Computed values

formula	case	functional	remark	result
gaseous SiH3(hfac)⁻	doublet, anion of: (hexafluoroacetylacetonato)silane	ωB97X-D3(BJ)	-	Hirshfeld charge of the silicon atom 0.28 e; minimum q_Hirshfeld among terminal H ligands of the central Si atom -0.17 e; most positive Hirshfeld partial charge on a single terminal H at the Si centre -0.12 e; Hirshfeld charge on the hexafluoroacetylacetonato ligand -0.88 e; Hirshfeld ρs(Si) 0.02; Hirshfeld spin population ρ_spin of each single-atom H substituent on the central Si 0
pristine GaAs(110) after adsorption of 6.7 HF/nm²	surface area of 1.35 nm² per cell	r2SCAN+rVV10	from a provisional projection	F-Ga ICOHP (avg.), added F attached to 1 Ga -6.36 eV; average F–Ga ICOBI of added F atoms coordinated to 1 Ga 0.62